{"formula": "zinc-blende ZnS", "sg": "F4̄3m", "case": "niobium replacing zinc", "xc": "HSE06", "nearest-neighbour distance dNN of Nb (neighbour: S), charge +3 [angstrom]": 2.28, "off-center displacement of Nb (charge state +3) [angstrom]": 0.06, "nearest-neighbour distance dNN of Nb (neighbour: S), charge +2 [angstrom]": 2.35, "off-center displacement of Nb (charge state +2) [angstrom]": 0.06, "nearest-neighbour distance dNN of Nb (neighbour: S), charge +1 [angstrom]": 2.39, "off-center displacement of Nb (charge state +1) [angstrom]": 0.05}